Formula	System	Functional	Remark	H–Al bond length of the newly formed bond in the product [Å]
a-Al2O3 (7.2 OH/nm²)	reaction C3H9OSi* + H2 → C3H10OSi + H* at a full inhibitor layer of chlorotrimethylsilane (bound by SiMe3Cl + H* → SiC3H9* + HCl; 2.7 per nm²), A = 1.11 nm² per cell	r2SCAN+rVV10	one patch of a glass that a learned potential made; other bonds change too; the slab has a lower form	1.69